Simulation summary

Compound; Symmetry; Case; Theory; Calculated energy band gap [eV]; measured
Rh3AgCu2Al2; Pmmm; -0.8% uniaxial strain along [010]; HSE06; 0.00; -
Ir2Tl5; C2/c; -; r2SCAN; 0.00; -
Al8N2AsP3Sb2; C2; -; HSE06; 1.44; -
PtV2Te6; C2/m; -; r2SCAN; 0.00; -
C10H10Cl2CdN6O2; P-1; -; HSE06+D3(BJ); 3.84; -
TaMo3; Immm; -; HSE03; 0.00; -
SiGe; R3m; -; r²SCAN0; 1.75; Si0.5Ge0.5 (alloy, amorphous): optical gap = 1.45 eV (film, hydrogenated a-Si,Ge:H, about 50 at.% Ge, glow discharge, Tauc plot)
K2ZrTaO6; Fm-3m; +0.75% biaxial strain in the (001) plane; r2SCAN; 0.00; -
ZrFeCo4; F-43m; -1.2% biaxial strain in the (001) plane; PBEsol+DMFT; 0.00; -
CsYMnCl6; P-31c; -; PBEsol; 2.43; -
CoPdAu2In; P3m1; +2% uniaxial strain along [0001]; HSE06; 0.00; -
C11H17NS3; P1; -; GW (G0W0 from r²SCAN); 5.80; -